First-principles data

| formula | case | theory | remark | result |
|---|---|---|---|---|
| SiH2Cl2 on Si-terminated NbSi2(10-12) with 16.3 F atoms per nm² preadsorbed | simulation cell of 1.53 nm² in the surface plane | rev-vdW-DF2 | this method missed its lab check on clean surfaces; the surface itself rearranges; the layer rearranges into a lower form than its reference; it may split as it lands; may include a further rebuilding of the surface | E_ads (negative if bound) -0.38 eV |
| BCl3 adsorbed on bare amorphous HfO2 | coverage 0.84 per nm², intact | r2SCAN+rVV10 | not checked against measurements; one small patch, and a learned potential made the glass; at best metastable, as a reacted form is lower in r2SCAN+rVV10 | adsorption energy E_ads (negative = exothermic) -2.30 eV |
| H2 adsorbed on Si-terminated PtSi(011) (axes b < a < c) precovered with 5.1 CH3 per nm² | simulation cell of 1.58 nm² in the surface plane | RPBE//rev-vdW-DF2 | the same calculation in rev-vdW-DF2 missed its lab check on clean surfaces | E_ads (negative if bound) 0.02 eV |
| SiH3Cl on MnP-type RhSi(011) (axes b < a < c), Si termination, precovered with 8.8 Cl per nm² | simulation cell of 1.58 nm² in the surface plane | rev-vdW-DF2 | this method missed its lab check on clean surfaces | E_ads (negative if bound) -0.27 eV |
| MoI4 on Mo(110) with 10.7 preadsorbed CO per nm² | simulation cell of 1.12 nm² in the surface plane | optB88-vdW//rev-vdW-DF2 | the same calculation in rev-vdW-DF2 missed its lab check on clean surfaces; an adsorbed state may be short-lived; it may split as it lands; a ligand has nearly left the adsorbed molecule | E_ads (negative if bound) -1.19 eV |
| N2H4 adsorbed on the (0001) surface of ruthenium precovered with 1.3 dmbd per nm² | 1.59 nm² cell, dmbd: 2,3-dimethylbutadiene | rev-vdW-DF2 | this method missed its lab check on clean surfaces | E_ads (negative if bound) -1.47 eV |
| Cu(hfac)(vtms) adsorbed on Al-terminated θ-CuAl2(001) precovered with 1.6 CH3CH(CH2)CH3 per nm² | 1.83 nm² cell, hfac: hexafluoroacetylacetonate, vtms: vinyltrimethylsilane, SiC5H12 | rev-vdW-DF2 | this method missed its lab check on clean surfaces; the layer has a lower arrangement that the search missed | E_ads (negative if bound) -3.61 eV |
| chd adsorbed on Ir(111) precovered with 1.9 hfac per nm² | 1.61 nm² cell, chd: 1,3-cyclohexadiene, hfac: hexafluoroacetylacetonate | r2SCAN+rVV10//rev-vdW-DF2 | the same calculation in rev-vdW-DF2 missed its lab check on clean surfaces | E_ads (negative if bound) -2.99 eV |
| SiH2Cl2 on the bare surface of amorphous Al2O3 | intact molecule, surface coverage 0.90 nm^-2 | ωB97M-V//r2SCAN+rVV10 | not checked against measurements; one small patch, and a learned potential made the glass; at best metastable, as a reacted form is lower in r2SCAN+rVV10 | adsorption energy E_ads (negative = exothermic) -0.67 eV |
| MoF6 adsorbed on hydroxylated wurtzite ZnO(0001) with 5.6 bridging OH per nm² | intact molecule, surface coverage 0.92 nm^-2 | r2SCAN+rVV10 | not checked against measurements; partly dissociated, with a bond stretched by over 18%; the slab has an unscreened polarization field; a bond of the surface opens | adsorption energy E_ads (negative = exothermic) -3.20 eV |
| CO on the InP(100) 2×2 reconstruction, P-dimer terminated, one H per dimer | intact molecule, surface coverage 0.72 nm^-2 | r2SCAN+rVV10 | not checked against measurements; at best metastable, as a reacted form is lower in r2SCAN+rVV10; a bond of the surface opens | adsorption energy E_ads (negative = exothermic) -0.24 eV |
| AlCl on Al/Rh-terminated RhAl(110) with 8.9 preadsorbed O atoms/nm² | simulation cell of 1.01 nm² in the surface plane | optB88-vdW//rev-vdW-DF2 | the same calculation in rev-vdW-DF2 missed its lab check on clean surfaces; the surface itself rearranges; the layer rearranges into a higher form than its reference, and a lower one may exist; may include a further rebuilding of the surface | E_ads (negative if bound) -4.43 eV; change in adsorption energy relative to the clean surface (positive = weaker binding) -1.46 eV |